DFT results

VMn2 [C2/m] | r2SCAN (remark: doubtful) | Mn-site bond length averaged over the 8 nearest neighbours: 2.656 Å